{"formula": "gas-phase reaction SiHMe(OEt)2 → SiMe(OEt)2 + H", "xc": "PBE0-D3(BJ)", "BDE_298 [kJ mol⁻¹]": 378.8, "entropy of reaction at 298 K and 1 bar [J/(mol K)]": 122}
{"formula": "gas-phase reaction SrBr2 → SrBr + Br", "xc": "a collision-limit estimate on CCSD(T)//PBE0-D3(BJ)", "remark": "not checked against measurements", "log10 of an upper bound on the high-pressure rate constant in s⁻¹ at 200 °C": -30.1, "log10 of an upper bound on the high-pressure rate constant in s⁻¹ at 300 °C": -22.1, "log10 of an upper bound on the high-pressure rate constant in s⁻¹ at 400 °C": -16.5}
{"formula": "O-deficient, Mg-doped monoclinic ZrO2 (P21/c), 3.12% of cation sites holding Mg and 1.56% of O sites empty for charge neutrality", "case": "film constrained in plane to the (001) net of the polar phase, biaxially strained by -2%, own lowest-energy orientation, alloy modeled by one Zr31MgO63 SQS", "xc": "DFT (LDA)", "remark": "not checked against measurements", "minimum pseudocubic lattice parameter [Å]": 4.914, "middle pseudocubic lattice parameter [Å]": 5.099, "maximum pseudocubic lattice parameter [Å]": 5.332}
{"formula": "gaseous SO2Br⁺", "case": "rearranged, cation of: bromodioxosulfur", "xc": "ωB97M-V//ωB97X-D3(BJ)", "ground-state spin multiplicity (2S + 1)": 1}
{"formula": "one Ir atom on free-standing monolayer 1H-MoS2 with O in place of one S of the upper face", "xc": "r²SCAN+rVV10", "remark": "this method missed its lab check", "penetration transition-state energy vs. free atom [eV]": -0.34, "formation energy of the pass-through transition state, referenced to bulk Ir [eV]": 7.25, "energy of the penetration transition state referenced to the adatom on the pristine sheet [eV]": 2.86}
{"formula": "alpha-As2Te3", "case": "point defect Cr_As, 4i site, CN = 6 (Te), d_avg = 2.87 Å, each μ equal to that of the pure element", "xc": "r²SCAN+rVV10 with HSE06 band edges", "remark": "not checked against measurements", "defect formation energy at mid-gap [eV]": -1.20, "ground-state defect charge for EF − EV = Eg/2 [e]": 0.00}
{"formula": "one excess H2O in molecular or dissociated (2 OH) form in a-InGaZnO (In/Ga/Zn = 10/1/1)", "case": "Fermi level at the conduction band minimum, against water vapour", "xc": "DD-PBE0", "remark": "a learned potential made the glass; not checked against measurements, and a related check on crystals missed; without dispersion", "standard deviation over sites beside voids of the formation energy (charge 0, as two hydroxyls) [eV]": 0.19, "standard deviation over sites beside voids of the formation energy (charge 0, as a whole molecule) [eV]": 0.40}
{"formula": "bare (110) face of tungsten", "case": "reaction Hf(NEtMe)4 → Hf(NEtMe)3* + NEtMe* (Hf(NEtMe)4 = tetrakis(ethylmethylamido)hafnium) at a full inhibitor layer of butylphosphonic acid (bound by BuPO3H2 → PC4H10O3* + ½ H2; 5.4 per nm²), surface cell area 1.48 nm²", "xc": "rev-vdW-DF2//r²SCAN+rVV10", "remark": "not checked against measurements; a surface atom is drawn up, over an unknown barrier; its electronic state is in doubt; the inhibitors move aside, over an unknown barrier; the top may be a constrained point on the way into the layer", "energy of the transition state with respect to the separated reactants [eV]": 9.13, "change in transition-state energy on inhibition, inhibited minus uninhibited, most favourable site on each surface [eV]": 11.83}
{"formula": "reaction SiH4* + Cl* → SiH3* + HCl* on Si-terminated C54-TiSi2(111) precovered with 7.3 Cl per nm²", "case": "supercell area of 1.36 nm²", "xc": "rev-vdW-DF2", "remark": "this method missed its lab check on clean surfaces' barriers; the surface itself rearranges; the layer rearranges into a lower form than its reference; an adsorbed state may be short-lived; the layer has a lower arrangement that the search missed; the layer rearranges into a higher form than its reference, and a lower one may exist; may include a further rebuilding of the surface; a lower path may have been missed", "activation barrier with respect to the separately adsorbed reactants [eV]": 1.53, "reverse activation barrier from the separately adsorbed products [eV]": 0.97}
{"formula": "formation of the SiCl2⁺/NCO⁻ ion pair in electron collisions with free SiCl2(NCO) molecules", "xc": "B2GP-PLYP-D3(BJ)//ωB97X-D3(BJ)", "remark": "not checked against measurements", "thermodynamic threshold energy at 0 K [eV]": 9.22}
{"formula": "bare (110) face of molybdenum", "case": "reaction MoO2Cl2 → MoO2Cl* + Cl* at a full inhibitor layer of benzotriazole (bound by benzotriazole → C6H5N3*; 2.0 per nm²), 10 Pa gas pressure, 1.54 nm² cell", "xc": "transition-state theory on optB88-vdW//r²SCAN+rVV10", "remark": "not checked against measurements; the inhibitors move aside, over an unknown barrier; with estimated vibrations", "log10 of the site-normalized forward reaction rate in s⁻¹ at 400 °C, treating the reaction as irreversible": 4.2}
{"formula": "oxidative addition Fe(CO)4(g) + H2(g) → FeH2(CO)4(g)", "xc": "transition-state theory with Eckart tunneling on ωB97M-V//ωB97X-D3(BJ)", "remark": "this method missed its lab check on rates; in ωB97M-V at 300 °C it's limited by collisions, so only an upper bound; needs a change of spin, so may be far slower; overstated, as the saddle lies below the reactants; may be far slower at low pressure", "high-pressure-limit log₁₀(reaction efficiency per collision) on the singlet PES at 100 °C": 0.0, "high-pressure-limit log₁₀(reaction efficiency per collision) on the singlet PES at 200 °C": 0.0, "high-pressure-limit log₁₀(reaction efficiency per collision) on the singlet PES at 300 °C": -0.2, "high-pressure-limit log₁₀(reaction efficiency per collision) on the singlet PES at 400 °C": -0.7}